Simulation summary

[rev-vdW-DF2] SiH2CH3 adsorbed on Si-terminated MnP-type RhSi(011) (axes b < a < c) precovered with 4.4 CH2CHCH2 per nm², 1.58 nm² cell: net Bader charge of the adsorbate = 0.29 e, adsorption-induced work function change = -0.07 eV, largest harmonic frequency of the adsorbed species = 3027 cm^-1
[r²SCAN] cubic Si [Fd-3m, No. 227], interstitial Ar at the full screw dislocation core, Burgers vector 1/2⟨110⟩, line along ⟨110⟩, core structure: glide set, reconstructed with a double period, one defect per 15.4 Å of line (remark: not checked against measurements): (+1/0) transition level above the bulk valence band maximum for the defect in bulk material = 0.21 eV, (0/-1) transition level above the bulk valence band maximum for the defect in bulk material = 0.75 eV
[rev-vdW-DF2] CF2C(OH)CHC(CF3)OH* dissociating to CF3C(O)CHC(CF2)OH* + H* on Al/Cu-terminated η2-CuAl(001) (b < c < a): stretched O-H bond length in the TS geometry (bond breaking) = 1.36 angstrom, magnitude of the TS imaginary frequency with the slab atoms held fixed = 1141 cm^-1, q_Bader(ads) at the TS = -2.24 e, ZPE difference between transition state and initial state = -0.20 eV
[TASK] carbon on the silicon site near the interface of SiO2 with the polar faces of 4H-SiC (model 3), 5.1 Å into the amorphous SiO2 from interface 1, the Si face, (0001), of 4H-SiC against SiO2, at a site bonded to 4 O (remark: one site in one model; shallow levels aren't counted): stable charge state across the 4H-SiC band gap = 0.00 e
[HISS] antiferrodistortive SrTiO3, Cu_{Ti}, net spin 1 μB at charge 0 and 2 μB at charge -1, in a metastable form at charge 0 (remark: may be a broken-symmetry spin state; depends on the cell's size; may include a distortion of the host itself): ΔQ (0/-1) = 2.63 amu^½ Å, largest single-atom relaxation between charge states 0 and -1 = 0.16 angstrom
[PW6B95-D3(BJ)//ωB97X-D3(BJ)] homogeneous gas reaction in which RuCl4 and SiH2I2 swap ligands to yield RuCl3I and SiH2ClI (remark: not checked against measurements; a ground state's spin is unsure): molar reaction enthalpy Δ_rH at T = 298 K = -54.1 kJ/mol
[rev-vdW-DF2] NiCl2 adsorbed on Si-terminated NiSi2(111) precovered with 3.5 N(CH3)2 per nm², 1.15 nm² cell (remark: it may split as it lands): net Bader charge of the adsorbate = -1.10 e, adsorption-induced work function change = 0.73 eV, largest harmonic frequency of the adsorbed species = 368 cm^-1
[harmonic transition-state theory on optB88-vdW//rev-vdW-DF2] the reaction SiH3CH3* → CH3* + SiH3* on Si-terminated CoSi2(111) precovered with 1.8 PF3 per nm², 1.12 nm² cell (remark: the same calculation in rev-vdW-DF2 missed its lab check on clean surfaces' barriers): log10 k_fwd (s⁻¹) at 200 °C = -6.6, log10 k_fwd (s⁻¹) at 300 °C = -3.4, log10 k_fwd (s⁻¹) at 400 °C = -1.2, log10 k_b (s⁻¹ per site, unit coverages) at 300 °C = -6.1, log10 of the reactive uptake coefficient at 300 °C, excluding site blocking by the layer = -14.7
[DD-PBE0 on HSE06 geometries] β-Ga2O3, Sr_{Ga}, charge +2, spin 3/2, on the Ga site with 6 O at a mean 2.00 Å, about Cs symmetry, nucleus: Ga with 4 O at 1.81 to 1.88 Å, 1.88 Å from the atom with the most spin, mean of 2 alike (remark: a lower, rearranged state exists; a state with opposed spins is lower; the ground state is unsure; the isotropic part lacks core polarization): A_iso(⁶⁹Ga) = -20.0 MHz, anisotropic part (A∥ − a_iso)/2 of the ⁶⁹Ga hyperfine interaction = 0.49 MHz
[ωB97M-V//r2SCAN+rVV10] CuCl(110), reaction Cu* + CH3CN(g) → Cu(CH3CN)* at a top Cu atom (originally bonded to 3 Cl), 1.60 nm² cell (remark: not checked against measurements; the whole slab distorted, so it may not be the real surface): ligand uptake energy (negative = exothermic) = -0.76 eV
[r2SCAN+rVV10] Nb cluster with 4 atoms on Ir(111), unreacted with the surface (remark: this method missed its lab check): heaped or upright form energy, taken relative to the flat-lying form = 1.44 eV
[RPBE] self-diffusion of Au along the fcc Au Σ9[1-10](114) STGB (remark: the same calculation in r2SCAN missed its lab check; may depend on the cell's width): minimum activation energy over directions, referenced to bulk diffusion = -0.32 eV